4H-CSi in P63mc, #186, Mg_Si, 4H polytype, charge -1, spin 1/2, on the quasi-cubic site of Si, about Cs symmetry, nucleus: C with 3 Si at 1.85 to 1.86 Å and 1 Mg at 2.18 Å, with the most spin by PBEsol on HSE06 geometries (remark: a mean over unlike nuclei or directions) → isotropic ¹³C hyperfine coupling a 25.3 MHz, axial ¹³C hyperfine coupling b (A∥ = a + 2b) 33.8 MHz, net spin on the atom (in its Voronoi cell) 0.363 electrons